Crystal, Symmetry, Theory, Result
Li₇NaO₈, "Imm2, orthorhombic", hybrid DFT (HSE06), mass per unit volume 2.012 g/cm3; average nearest-neighbour interatomic distance 1.707 Å; lattice parameter a 6.666 Å; b-axis lattice constant 7.032 Å; c 7.026 Å; avg. distance from Li to its 4 NNs 1.934 Å
Ag₃KRb₂C₆, "C2/m, monoclinic", DFT (r2SCAN), mass per unit volume 3.242 g/cm3; average nearest-neighbour interatomic distance 1.916 Å; lattice parameter a 12.27 Å; b-axis lattice constant 6.263 Å; c 8.191 Å; conventional unit cell angle β 99.74 deg
W₂ULaB₈, "Amm2, orthorhombic", DFT-PBEsol, mass per unit volume 10.72 g/cm3; average nearest-neighbour interatomic distance 2.018 Å; lattice parameter a 3.647 Å; b-axis lattice constant 7.417 Å; c 9.515 Å; avg. distance from U to its 18 NNs 2.820 Å
Ga₃Co₂FeZr₃, "P-62m, hexagonal", DFT-PBEsol, mass per unit volume 8.011 g/cm3; average nearest-neighbour interatomic distance 2.559 Å; lattice parameter a 6.907 Å; c 3.294 Å; avg. distance from Co to its 6 NNs 2.621 Å; avg. distance from Fe to its 6 NNs 2.467 Å
Np₄S₃O, "Pm-3m, cubic", DFT-PBEsol, mass per unit volume 11.94 g/cm3; average nearest-neighbour interatomic distance 2.641 Å; lattice parameter a 5.283 Å; avg. distance from S to its 6 NNs 2.641 Å; avg. distance from O to its 6 NNs 2.641 Å
GaAlCu₂Br₈, "C2, monoclinic", DFT-PBEsol, mass per unit volume 4.150 g/cm3; average nearest-neighbour interatomic distance 2.352 Å; lattice parameter a 8.123 Å; b-axis lattice constant 10.47 Å; c 8.122 Å; conventional unit cell angle β 90.02 deg
NbCr6Sn5Ge, P-6m2, DFT (r2SCAN), mass per unit volume 8.463 g/cm3; average nearest-neighbour interatomic distance 2.604 Å; lattice parameter a 5.246 Å; c 8.819 Å; avg. distance from Ge to its 6 NNs 2.603 Å; avg. distance from Sn to its 6 NNs 2.702 Å
Cd2MgZn3O6, Cm, DFT-PBEsol, mass per unit volume 5.722 g/cm3; average nearest-neighbour interatomic distance 2.004 Å; lattice parameter a 17.92 Å; b-axis lattice constant 3.347 Å; c 5.238 Å; conventional unit cell angle β 90.04 deg
PbPt₂Hf, "P4/mmm, tetragonal", DFT (r2SCAN), mass per unit volume 16.91 g/cm3; average nearest-neighbour interatomic distance 2.923 Å; avg. distance from Hf to its 12 NNs 3.028 Å; avg. distance from Pt to its 12 NNs 3.028 Å
Ti₆P₂O, "C2/m, monoclinic", DFT (r2SCAN), mass per unit volume 4.889 g/cm3; average nearest-neighbour interatomic distance 2.270 Å; lattice parameter a 9.835 Å; b-axis lattice constant 3.280 Å; c 7.689 Å; conventional unit cell angle β 91.21 deg
W₃NbHf₄C₆, "P1, triclinic", DFT (r2SCAN), mass per unit volume 13.26 g/cm3; average nearest-neighbour interatomic distance 2.149 Å; lattice parameter a 5.586 Å; b-axis lattice constant 6.294 Å; c 6.294 Å; avg. distance from W to its 4 NNs 2.134 Å
MAB phase AlMo₂B₂, -, DFT (r2SCAN), mass per unit volume 7.217 g/cm3; average nearest-neighbour interatomic distance 2.132 Å; avg. distance from Mo to its 6 NNs 2.317 Å
HgAlBSnO₆, "R3, rhombohedral", DFT (r2SCAN), mass per unit volume 6.324 g/cm3; average nearest-neighbour interatomic distance 1.671 Å; lattice parameter a 5.120 Å; c 15.72 Å; avg. distance from B to its 3 NNs 1.399 Å; avg. distance from Al to its 3 NNs 1.682 Å
Li₂Na₂Cs₄Te₃Se, "Fmm2, orthorhombic", DFT-PBEsol, mass per unit volume 4.129 g/cm3; average nearest-neighbour interatomic distance 3.189 Å; lattice parameter a 10.14 Å; b-axis lattice constant 10.15 Å; c 16.45 Å; avg. distance from Te to its 4 NNs 3.022 Å
In₃Al₅Sb₄As₄, "Cm, monoclinic", hybrid DFT (HSE06), mass per unit volume 4.577 g/cm3; average nearest-neighbour interatomic distance 2.550 Å; lattice parameter a 14.88 Å; b-axis lattice constant 8.630 Å; c 8.711 Å; conventional unit cell angle β 124.8 deg
Ba4Pb2Bi5, P2/m, DFT (r2SCAN), mass per unit volume 7.735 g/cm3; average nearest-neighbour interatomic distance 3.307 Å; lattice parameter a 8.387 Å; b-axis lattice constant 5.138 Å; c 10.03 Å; conventional unit cell angle β 94.27 deg